| crystal | space group | theory | mean Bader charge (Ce) [e] | mean Bader charge (O) [e] | mean Bader charge (H) [e] | mean Bader charge (F) [e] |
|---|---|---|---|---|---|---|
| CeO₂H₂F | P2₁/m | r²SCAN+U | 2.28 | -1.28 | 0.55 | -0.82 |